DFT results

1. β′-MoO3, In dopant on a Mo site (site 1 of 2), 1 in 8: AM05 largest local magnetic moment (spin contribution) 0.562 μ_B
2. Al2AsSb in R-3m, #166: HISS density of states within about 0.4 eV of the Fermi energy 0.257 states/eV per atom
3. LuBiO3 in Pnma, (100) surface, 12.2 Å film: r2SCAN+D3(BJ) electron affinity (EA) 3.00 eV
4. TiSr6O8 in Fm-3m, #225: r2SCAN ΔHf -3.11 eV per atom
5. Ag2SbTe2Se in Cmc21: PET-OMat-S (machine-learned potential) B0 31 GPa
6. Al2BP2As in I-4m2, (100) surface, 3.6 Å film: r2SCAN+D4+SOC electron affinity (EA) 3.40 eV
7. Zr5TiC6 in C2/m: HSE06 (remark: doubtful: it includes the strain energy of another functional's geometry) ΔHf -0.97 eV per atom
8. Pd7V in I4/mmm, #139: PBEsol ΔHf -0.18 eV per atom
9. Al2Ca3Si2 in Immm, #71, (010) surface plane, 11.1 Å film: rVV10 density of states within about 0.2 eV of the Fermi energy 0.424 states/eV per atom
10. Ga4In2P5Sb in Cm, #8, Pb dopant on a Ga site (site 4 of 4), 1 in 12: BLYP computed gap between the highest occupied and lowest unoccupied levels 0.000 eV
11. Sc2Ir3Rh3B4 in P2/m, Pt substituting for Ir (site 1 of 2), 1 in 6: PBEsol substitution energy 0.04 eV
12. NiNbAs in Pnma, #62: BLYP density of states within about 0.4 eV of the Fermi energy 0.434 states/eV per atom
13. VZr2Ta3Hf3 in R3, #146: PET-OMat-S (machine-learned potential) cell volume per atom 20.1 Å^3/atom
14. Mg3YSc3 in P63/m, (0001) surface, 13.1 Å film: PET-OMAD-S (machine-learned potential) surface energy σ 1.00 J/m^2
15. VScF6 in Fm-3m, #225, neutral Sc self-interstitial, 32-atom cell: r2SCAN largest displacement magnitude among host-lattice atoms 0.316 Å
16. Al8PAs3Sb4 in R3m, #160: HSE06 (remark: doubtful: it includes the strain energy of another functional's geometry) ΔHf -0.42 eV per atom
17. HfZrV2Se8 in C2/m: rVV10 cell volume per atom 23.5 Å^3/atom
18. SnY5Se4 in I4/m, #87, (100) surface plane, 13.7 Å film: PBEsol work function Φ 2.98 eV
19. Cs2WClBr5 in I4mm, Na substituting for Cs, 1 in 8: r2SCAN unit-cell edge length a 7.543 Å, length of lattice vector c 10.68 Å, relative change in mean atomic volume -1.043 %
20. Sn5In2 in Immm, #71, (100) surface plane, 5.0 Å film: PBEsol work function Φ 4.07 eV
21. ZnPd2LaMg in I-4m2, #119, neutral Mg-on-Zn antisite defect, 25-atom cell: r2SCAN+SOC density of states within about 0.4 eV of the Fermi energy 0.472 states/eV per atom
22. ScAsSe in Pnma, (001) surface, 4.5 Å film: PBEsol surface energy σ 0.56 J/m^2
23. Ga2Mg3Ba in C2/m, #12: PBEsol (remark: without LO-TO splitting) highest Γ-point phonon frequency 271 1/cm
24. Ti5B6 in Cmmm: r2SCAN (remark: doubtful: the average over energy may be far from the value at the Fermi level itself, and can even change the other way) density of states within about 0.4 eV of the Fermi energy 0.431 states/eV per atom